Simulation summary

[r2SCAN] La2Cu3Ga5 (space group Ibam): mean Bader charge (La) = 1.50 e, mean Bader charge (Cu) = -0.52 e, mean Bader charge (Ga) = -0.29 e
[r2SCAN] Mg3Au2Zn2P4 (space group P-3m1): mean Bader charge (Mg) = 1.68 e, mean Bader charge (Au) = -0.89 e, mean Bader charge (Zn) = 0.65 e, mean Bader charge (P) = -1.14 e